Computed values

YScInN$_{3}$ (P-3m1)
functional: DFT (PBE)
calculated band-gap energy: 0.59 eV

Zr$_{4}$Fe$_{2}$In$_{5}$ (P2/m)
functional: DFT (PBE)
maximum site-projected spin moment: 0.830 Bohr magnetons

PbSi$_{4}$C$_{5}$ (I-4)
functional: DFT (PBEsol)
crystallographic density D$_{x}$: 5.449 g cm⁻³
average nearest-neighbour interatomic distance: 1.924 Å
cell parameter a: 7.139 Å
cell length c: 4.540 Å
average Pb-site bond length (4 nearest neighbors): 2.220 Å

Cr2O3 (R-3c), at 7.5 GPa
functional: DFT (PBE)
cell parameter a: 4.880 Å
cell length c: 13.71 Å
crystallographic density D$_{x}$: 5.355 g cm⁻³
average nearest-neighbour interatomic distance: 1.944 Å
shortest O nearest-neighbour distance: 1.944 Å
longest O bond length in the first coordination shell: 2.009 Å
experimental value: Cr2O3 (corundum, R-3c) at ambient pressure: a = 4.94, c = 13.57 Å, density 5.21 g/cm³

CdSnSeTe (Ima2)
functional: HSE06@PBE
calculated band-gap energy: 0.57 eV

SiGe (Cm), external pressure of 3 GPa
functional: DFT (PBE)
longest Ge bond length in the first coordination shell: 2.471 Å
volumetric strain: -3.979 %

LiVO$_{2}$ (P4/mmm)
functional: CHGNet 0.3.0 (machine-learned potential)
remark: not the ground state
bulk modulus B$_{0}$: 142 GPa

Hf3TiO8 (Pm-3m)
functional: DFT-LDA
m$_{e}$*: 1.41 mₑ